First-principles data

crystal, space group, functional, V/N [Å³/atom]
CoCu6Al7, P2/m, HSE06, 13
WMo3S6Se2, Imm2, PET-MAD-S 1.6+D3(BJ) (machine-learned potential), 19